Calculated properties

1. RuTiBa2O6 (Fm-3m, no. 225), initially in the Fm-3m phase: HSE06 magnetization M 0.2 Bohr magnetons per atom
2. GaAlN2 (P3m1), P3m1 order with 38% unlike pairs: PBE energy measured from that of the P3m1 ordering with an unlike-pair fraction of 25% 0.593 meV/atom
3. CsLiCoF4 (P4/mmm), at 4.5 GPa: PBE (remark: doubtful) mean atomic volume 15 A^3/atom
4. WVN2 (Imm2, no. 44): PBEsol a 2.802 angstrom, lattice parameter b 5.473 angstrom, unit-cell edge length c 4.832 angstrom, crystal density 11.77 g/cm³, average nearest-neighbor distance ⟨dNN⟩ 2.109 angstrom, shortest N nearest-neighbour distance 2.107 angstrom